Calculated properties

Y5CuTe4 [I4/m] by DFT (LDA) (remark: doubtful: it includes the strain energy of another functional's geometry) => enthalpy of formation -1.17 eV atom⁻¹
PtNi2 [Cmcm] by optB88-vdW (remark: doubtful: it includes the strain energy of another functional's geometry) => enthalpy of formation -0.06 eV atom⁻¹